At the r2SCAN level, orthorhombic Hf3Si3As8 [Imm2] shows a formation energy of -0.27 eV per atom.
According to r2SCAN, hexagonal AlB2 [P6/mmm] (in the unit cell of MgB2) has a bulk modulus of 117 GPa. In experiments on unstrained AlB2 (P6/mmm), the bulk modulus is 170 GPa.
According to PBE, rhombohedral Si2CGe [R3m] (ε_[11-20] = +0.75%, uniaxial) has a density of states within about 0.2 eV of the Fermi level of 0.210 states/eV per atom, an energy relative to the unstrained cell of 0.079 meV/atom and a uniaxial stress, positive in tension of 0.597 GPa.
At the MEAM (force field) level, orthorhombic Co7Ni [Pmm2] ((001) biaxial strain, ε = -0.75%) shows a volume of 10.9 Å³ per atom.